Task: estimate the HSE06 result for Ge3AsTe3 in R3m.
Answer: calculated bandgap 0.39 eV

Task: estimate the HSE06 result for HfO3V in R3c.
Answer: calculated bandgap 3.31 eV